[DFT (LDA)] cubic YRh3C in Pm-3m, uniaxial [111] strain of +3%, laterally clamped (remark: without LO-TO splitting): highest-frequency Γ mode without LO–TO splitting = 387 cm^-1
[DFT-PBEsol] Mg2ZnO3 in I4/mmm, +1.5% shear strain between [001] and [110] (remark: without LO-TO splitting): highest-frequency Γ mode without LO–TO splitting = 558 cm^-1
[DFT-PBEsol] GeBi2Te4, sheet, +3% biaxial strain in its plane (remark: without LO-TO splitting): highest-frequency Γ mode without LO–TO splitting = 145 cm^-1
[SevenNet-0 (machine-learned potential)] tetragonal LaYAl2O6 in P4/mmm (remark: without LO-TO splitting): highest-frequency Γ mode without LO–TO splitting = 784 cm^-1